First-principles data

[harmonic transition-state theory on rev-vdW-DF2] fragmentation of surface-bound Al(CH3)3 into surface-bound Al(CH3)2 and CH3 on Al3Sc(111) with Al/Sc termination and a pre-existing Sc adlayer of 10.3 atoms nm⁻², 1.16 nm² cell (remark: this method missed its lab check on clean surfaces' barriers; the barrier may be too high, as the path starts above the reactants' lowest state; may be too fast, as any rise to the separated fragments isn't counted): log10 of the reactive sticking coefficient at 300 °C = 0.0
[RPBE] single Pt adatom on 1 ML pseudomorphic Pt/Ru(0001) (remark: the same calculation in r2SCAN+rVV10 missed its lab check on metal adatoms; the added element's arrangement is assumed): Ead, free-atom reference (negative for exothermic adsorption) = -3.303 eV
[r2SCAN] B-doped SiGe (F-43m, 2.2×10²⁰ cm⁻³, 0.926% of Ge sites substituted), ordered alloy, periodic array of neutral dopants, at the undoped r2SCAN lattice, no spin-orbit coupling (remark: the same calculation in HSE06 missed its lab check): optical m* (undoped host, RBA, same hole density p) = 0.288 m₀, unscreened ħω_p (undoped host, rigid bands, same hole concentration) = 1.02 eV
[ωB97X-D3(BJ)] NbBr5 + AlI3 → NbBr4I + AlBrI2 (gas-phase ligand exchange): Al-Br bond length in the second product (bond formed by the reaction) = 2.23 angstrom, Mayer's bond order for the new aluminum-bromine bond in the second-listed product = 1.26, Hirshfeld atomic charge of Al in the second reaction product = 0.38 e
[r2SCAN] amorphous InGaZnO4 (a-InGaZnO4), Ga atom (bonded to 4 O; 3.52 Å from the defect) at interstitial H (charge +1; as a hydroxyl; nearest metals Zn at 2.5 Å, Ga at 2.5 Å, In at 2.6 Å, In at 3.4 Å and In at 3.4 Å) (remark: not checked against measurements; a learned potential made the glass; without the cell's charged background, about 0.2 eV higher per unit of positive charge; with the core hole its sign may differ): ΔEB(Ga 1s, initial state) with respect to the pristine-film Ga average = 0.18 eV, initial-state Ga 1s core-level binding energy shift relative to the same atom in the defect-free structure = 0.11 eV
[HSE06] (Mg, Hf)-codoped w-Al0.67Sc0.33N with Mg on 2.08% and Hf on 2.08% of cation sites, stress-free, one quasi-random Al30Sc16HfMgN48 cell (remark: not checked against measurements): unit-cell parameter a = 3.281 angstrom, lattice constant c = 4.994 angstrom
[r2SCAN ΔSCF] sinoite (Si2N2O), hydrogen in an interstitial position next to nitrogen-site carbon, charge 0, atom: Si with 1 O at 1.63 Å, 2 N at 1.72 to 1.73 Å and 1 C at 1.82 Å, 1.8 Å from the defect (remark: such values missed their lab check; the frozen core may make Si's shifts 10 to 20% too large): change in silicon 2p binding energy from its perfect-crystal value = -0.40 eV, initial-state contribution to the Si 2p core-level shift relative to the perfect crystal = -0.30 eV, core-hole screening component of the silicon 2p XPS chemical shift vs. the defect-free crystal = -0.10 eV
[rev-vdW-DF2] dissociation of adsorbed SiFN(CH3)2 into adsorbed SiN(CH3)2 and an adsorbed F atom on Si-terminated PtSi(011) (axes b < a < c) (remark: not checked against measurements): reaction energy at infinite separation of the adsorbed species = -0.14 eV
[transition-state theory on rev-vdW-DF2//r2SCAN+rVV10] amorphous MoO3 with 4.1 OH per nm² (a model of molybdenum's native oxide), reaction [C2H3O2]* + HfCl4 → Cl* + [C2H3O2]HfCl3* at a full inhibitor layer of acetic acid (bound by AcOH + OH* → C2H3O2* + H2O; 4.1 per nm²), less one molecule per cell,, 1.46 nm² cell, gas at 10 Pa (remark: not checked against measurements; a structure isn't fully relaxed; one patch of a glass that a learned potential made; other bonds change too; the product can fall back, so it assumes a further step that takes 1 s; the reference layer relaxed to a lower form; with estimated vibrations): log10 of net reaction events per site per second at 150 °C, disregarding competing reactions = -0.5, log10 of net reaction events per site per second at 250 °C, disregarding competing reactions = -3.1, log10 of net reaction events per site per second at 350 °C, disregarding competing reactions = -4.8
[harmonic transition-state theory on optB88-vdW//rev-vdW-DF2] the reaction SiI2N(CH3)2* → N(CH3)2* + SiI2* on Si-terminated tetragonal WSi2(112) (remark: the same calculation in rev-vdW-DF2 missed its lab check on barriers; a pose with a barely broken bond is lower): base-10 logarithm of the per-site reverse rate constant in s⁻¹ at 300 °C and unit coverages = 9.9
[HSE06 ΔSCF] SiO2 on the polar faces of 4H-SiC (model 3), Si atom (bonded to 4 C at 1.83 to 1.89 Å; 1.8 Å from the defect's centre; 1.4 Å into the 4H-SiC from the interface at the C face (000-1) of 4H-SiC) at a C dangling bond (backed by three Si) (charge 0; spin moment 1 μB; 1.0 Å into the 4H-SiC from the interface at the C face (000-1) of 4H-SiC) in a stack (remark: atoms' shifts narrowly missed their lab check; one small model of the interface; the mean of any spin-split line; the frozen core made Si's shifts 12% too large in test molecules): Si 2p core-level shift relative to the mean binding energy inside defect-free 4H-SiC = -0.20 eV
[r2SCAN with HSE06 band edges] YAl3N4 in Cm, boron in an interstitial position, an ordered alloy, in the growth that favours it most, with chemical potentials relative to the elements of -0.43 eV for B (remark: a lower state may be missing; the host itself is unstable; the chemical potentials are unsure; not checked against measurements): E_form at the VBM (q = +1) = -0.28 eV, E_form at the VBM (q = 0) = 2.83 eV, E_form at the VBM (q = -1) = 6.09 eV, E_form at the VBM (q = -2) = 9.78 eV
[RPBE-D3//r2SCAN+rVV10] Si2Cl6 on hydroxylated h-La2O3(0001) (10.0 OH/nm²), coverage 0.83 per nm², intact (remark: not checked against measurements; one of several forms of this termination; the surface is metastable, as it has a lower form; at best metastable, as a reacted form is lower in r2SCAN+rVV10; a bond of the surface opens): electronic adsorption energy ΔE_ads, exothermic negative = -2.39 eV
[RPBE//r2SCAN+rVV10] bare Al(111), reaction MoCl4* → MoCl3* + Cl* (further dissociation; following MoCl5 → MoCl4* + Cl*; the grafted Mo is bonded to four Al of the surface), 1.10 nm² cell (remark: not checked against measurements): ΔE_rxn, product at the best site found = -0.30 eV
[r2SCAN+rVV10] Nb(110) with 3.3×10¹⁴ F/cm² on its terrace, etch step *NbOF + *F → NbOF2(g) (the Nb is an adatom, and takes F from the terrace), 1.23 nm² cell (remark: its electronic state is in doubt): r(Nb-F) at the TS, bond formed = 2.30 angstrom, Nb-F distance at the transition state, a bond that the reaction breaks, shorter of two = 2.68 angstrom, Nb-F distance at the transition state, a bond that the reaction breaks, longer of two = 3.61 angstrom, ν_imag of the transition state (lower bound) = 53 cm⁻¹
[r2SCAN+rVV10//rev-vdW-DF2] the reaction SiH3CH2CHCH2* → SiH2CH2CHCH2* + H* on Si-terminated CoSi2(111) (remark: the same calculation in rev-vdW-DF2 missed its lab check): energy barrier for the surface reaction from the adsorbed initial state = 0.47 eV, energy of the activated complex relative to the reactant in the gas phase = -0.52 eV
[PBEsol ΔSCF on r2SCAN geometries] orthorhombic-phase Hf0.5Zr0.5O2 layer contacted on both sides by W(001), with oxygen added at 6.0 atoms nm⁻², added F atom (bonded to 2 Hf at 2.23 to 2.45 Å and 1 W at 2.31 Å; 1.9 Å into the orthorhombic Hf0.5Zr0.5O2 from the electrode's outer plane that the polarization points away from) at F on O's site (1.9 Å into the orthorhombic Hf0.5Zr0.5O2 from the electrode's outer plane that the polarization points away from) in a stack (remark: atoms' shifts narrowly missed their lab check; one small model of the interface; the stack has a lower, rebuilt form; the oxide's binding energies are probably too high): XPS binding energy of F 1s with respect to the Fermi level, calibrated to a single experimental line = 685.02 eV
[LDA] wurtzite AlN with Sc on 41.7% of the cation sites, with the dopants filling adjacent basal planes in turn, stress-free, Al28Sc20N48 cell, lowest unconstrained path found for polarization reversal in 48 formula units (remark: not checked against measurements; its saddle is one of uniform reversal): polarization switching barrier = 27.1 meV per formula unit
[r2SCAN+rVV10] amorphous SiOCN network in which 11% of the atoms are hydrogen (simulation cell Si40O40N18C10H14), reaction Si-O + H2 → Si-H + H-O of one molecule with one Si-O bond, at one 1.63 Å bond picked as typical, with the attacked Si bonded to 3 O and 1 C, and the leaving O to 2 Si at an angle of 160° to the bond (remark: the glass is a bond-switching model): calculated Eg (Γ point, unreacted cell without the molecule) = 4.89 eV, calculated cell bandgap at the Γ point with the molecule adjacent, prior to reaction = 4.95 eV, calculated electronic gap of the cell at k = 0 in the transition state (TS) = 4.66 eV, calculated Γ-point electronic gap of the cell in the reaction's final state = 4.96 eV
[rev-vdW-DF2//r2SCAN+rVV10] H2O2 adsorbed on Si(100)-(2×1), with one Cl on each dimer atom, coverage 0.85 per nm², reacted: split into OH2 (unbound) and O (on Si), 1 O-O and 1 O-H bonds opened and 1 O-H bond formed (remark: not checked against measurements; other products may be lower): reactive adsorption energy relative to the gas-phase molecule (negative = exothermic) = -5.19 eV
[HSE06 on r2SCAN geometries] amorphous indium gallium zinc oxide with an atomic ratio of In:Ga:Zn = 5:1:6, metal atom (of those within 4 Å) whose 1s level changes most at interstitial H (charge +1) (remark: such values missed their lab check; a learned potential made the glass; some sites include a lasting rearrangement of the glass): mean absolute ⁶⁷Zn quadrupolar coupling constant C_Q over 8 sites where that atom is Zn = 22.5 MHz, ⁶⁷Zn C_Q magnitude (min of 8 Zn sites) = 13.6 MHz, ⁶⁷Zn C_Q magnitude (max of 8 Zn sites) = 31.7 MHz, 1σ scatter of absolute ⁶⁷Zn C_Q values over 8 sites occupied by Zn = 6.5 MHz
[r2SCAN] interstitial F in non-crystalline In-Ga oxide of metal ratio In:Ga = 1:2, at a site where it rests at charge -1 as a fluoride ion, with F bonded to In at 2.10 Å, In at 2.10 Å, Fermi level at the conduction band minimum, against ½F2 (remark: a learned potential made the glass; not checked against measurements; one site in one model): E_form, charge state -1 = -3.13 eV
[HSE06] vacant O site with 2 hydrogen atoms introduced, located close to where amorphous Al2O3 meets the (001) face of bixbyite In2O3, 0.0 Å into the bixbyite In2O3 from interface 1 (remark: one site in one model; the passivant doesn't stay bonded at the defect; its depth differs with its charge): net magnetic moment (spin only) in charge state +4 = 0.00 Bohr magnetons
[r2SCAN+rVV10 with HSE06 band edges] cubic InAs in F-43m, platinum in an interstitial position, in the growth that favours it most, with chemical potentials relative to the elements of -1.06 eV for Pt (remark: a lower state may be missing; not checked against measurements): E_form at the VBM (q = +1) = 2.23 eV, E_form at the VBM (q = 0) = 2.54 eV, formation energy for EF in the middle of the band gap = 2.45 eV